First-principles data

At the GGA-PBE level, B2 AuLu shows a bulk modulus of 96 GPa.